DFT results

4H-SiC (P63mc), P on Si's site next to a vacancy of C, 4H polytype, charge +2, spin 1/2, on the quasi-cubic site of C and the quasi-cubic site of Si, about C3v symmetry, nucleus: C with 4 Si at 1.85 to 1.90 Å, 4.87 Å from the atom with the most spin, mean of 3 alike; PBEsol on HSE06 geometries; ¹³C Fermi contact term a: 11.6 MHz; b(¹³C) (where A∥ = a + 2b): 2.79 MHz; N↑ − N↓ in the atom's Voronoi cell: 0.028 electrons
diamond (carbon), v_C defect, charge -2, spin 1, about C3v symmetry, nucleus: C with 4 C at 1.49 to 1.55 Å, 1.49 Å from the atom with the most spin, mean of 3 alike; DD-PBE0 on HSE06 geometries; ¹³C Fermi contact term a: -9.32 MHz; b(¹³C) (where A∥ = a + 2b): 0.68 MHz; N↑ − N↓ in the atom's Voronoi cell: -0.005 electrons